First-principles data

With SG4, we obtain for Ti3Ag2Ga (space group P4/mmm) a formation energy from the elements of -0.17 eV/atom.
With r²SCAN+D3(BJ), we obtain for CsHO (space group Cmc2_1) (remark: without LO-TO splitting) a highest Γ-point phonon frequency of 3602 1/cm.
Calculations on Cs2KAg3C6 (space group C2/m) with DFT-PBEsol (remark: doubtful: it relaxed to a cell whose proportions differ from the given one's by over 8%) yield an orientationally averaged effective hole mass (harmonic average) of 0.965 mₑ, a polycrystalline shear modulus in the Voigt-Reuss-Hill approximation of 12.62 GPa, a Young's modulus (Voigt–Reuss–Hill average) of 32.76 GPa, a highest Gamma-point phonon wavenumber of the calculated cell of 1974 1/cm, a ΔH_mix relative to CsAgC2 (P4/mmm) and KAgC2 (P4/mmm) of 9.292 meV per atom and a ν_H of 0.298.
Calculations on ZrMoS4 (space group Pm) with MN12-SX (remark: doubtful) yield a calculated bandgap of 0.28 eV.
With DFT (r2SCAN), we obtain for Ba2SrO3 (space group Immm) a calculated E_g (direct) of 2.571 eV.
Calculations on Mg2CuGaSe4 (space group I-42m) with DFT-PBEsol yield a bulk modulus K of 57 GPa.
Calculations on La2AgZn3 (space group Cm) with SevenNet-l3i5 (machine-learned potential) yield an average volume per atom of 23.4 A^3/atom.
Calculations on PbSi2CGe2 (space group Imm2) (on the lattice of SnSi2CGe2) with rev-vdW-DF2 yield a calculated bandgap of 0.00 eV.
Calculations on Pb3SSe2 (space group C2/m) with HISS+SOC yield a calculated E_g (direct) of 0.383 eV.
Calculations on LiZrPdIn (space group F-43m) with DFT (r2SCAN) yield an electron band mass of 0.86 mₑ.
With AK13, we obtain for AgZnInSe3 (space group Cm) an electron band mass of 0.18 mₑ.
With vdW-DF2, we obtain for ScSb3SeTe5 (space group R3m) an orientationally averaged effective hole mass (harmonic average) of 0.446 mₑ.
Calculations on potassium magnesium vanadate (KMgVO4) (space group Cmcm) with DFT-PBEsol yield an average volume per atom of 13.2 A^3/atom.
Calculations on Ga5N3As2 (space group R3m) (+2% biaxial strain in the (10-10) plane) with DFT (r2SCAN) yield an average volume per atom of 15.9 A^3/atom.
With PET-OMAD-S (machine-learned potential), we obtain for CsNaH4N2 (space group Pm) (remark: without LO-TO splitting) a highest Γ-point phonon frequency of 3373 1/cm.
Calculations on CdPb3Se3Te (space group R3m) with DFT (r2SCAN) yield a formation energy from the elements of -0.54 eV/atom.